YAu4 in C2/m, (001) surface, 9.4 Å film by PBEsol => surface energy σ 1.30 J m⁻²
triclinic ordered InP0.625Sb0.375 in No. 1, Te substitutional on Sb (Te(Sb)) (site 1 of 3), 1 in 6 by HSE06 => calculated energy separation between the highest filled and lowest empty states 0.000 eV
trigonal Pt3HfSe6Te2 in No. 156, neutral Pt-site vacancy (V(Pt)) (site 3 of 3), 36-atom cell by r2SCAN+D3(BJ) => density of states within about 0.4 eV of the Fermi energy 0.335 states/eV per atom
hexagonal ordered Cs2.5K0.5Bi in No. 187 by r2SCAN => unit-cell parameter a 6.574 angstrom, unit cell dimension c 12.05 angstrom
tetragonal ordered ScNiPdZn0.5Cd0.5 in No. 115 by PBEsol => density of states within about 0.4 eV of the Fermi energy 0.616 states/eV per atom
Sc3CAs in Cmcm, La substituting for Sc (14-fold site), 8.33% La by r2SCAN => unit-cell parameter a 3.568 angstrom, unit-cell edge length b 11.30 angstrom, unit cell dimension c 8.937 angstrom, average of the 2 shortest interatomic distances from the doping site 2.505 angstrom, relative change in volume per atom 4.013 %
M'-TaLuO4 in No. 13, Na substitutional on Lu (Na(Lu)), 1 in 4 by PBEsol => ΔE_sub 9.21 eV
MgSc2Ir, (110) film, about 9 Å thick (on the ordered crystal's own axes), with Ru for the outermost Ir by PBEsol => average nearest-neighbor distance ⟨dNN⟩ 2.740 angstrom, thickness t measured between outermost atomic centres 6.912 angstrom, shortest interatomic distance between a substituted site and the remainder of the film 2.577 angstrom
WO3 in P4/nmm, Ir substituting for W, 1 in 8 by LAK (remark: doubtful: it includes the strain energy of another functional's geometry) => ΔE_sub 7.66 eV
hexagonal MnLa4OSe6 in No. 186 by PBEsol+SOC => maximum site-projected spin moment 4.218 Bohr magnetons, largest orbital moment magnitude on any atom 0.018 Bohr magnetons
rhombohedral AcFBrI in No. 160 by r2SCAN+D3(BJ) => formation energy from the elements -3.13 eV atom⁻¹
TaNbMoMn in F-43m, neutral Mn vacancy, 32-atom cell, from the pure elements by PBEsol => E_form 3.10 eV